## nitrogen incorporated in place of oxygen in an amorphous Ga-Zn-O network (Ga-to-Zn ratio of 1 to 1), at an O site with original bond lengths of 1.85 and 1.89 Å (Ga–O) and 1.97 Å (Zn–O)
HISS results
remark: a learned potential made the glass; not checked against measurements, and a related check on crystals missed; one site in one model; includes a lasting rearrangement of the glass
O-vacancy filling reaction energy vs. ½N2 (q_empty = 0, q_filled = -1, EF at CBM, favorable below zero): -1.48 eV
O-vacancy filling reaction energy vs. ½N2 (q_empty = +2, q_filled = -1, EF at CBM, favorable below zero): -2.27 eV

## chlorine incorporated in place of oxygen in an amorphous In-Ga-O network (In-to-Ga ratio of 1 to 5), site-averaged value
HSE06 hybrid DFT results
remark: a learned potential made the glass; not checked against measurements
O-vacancy filling reaction energy vs. ½Cl2 (q_empty = 0, q_filled = +1, EF at CBM, favorable below zero): -1.53 eV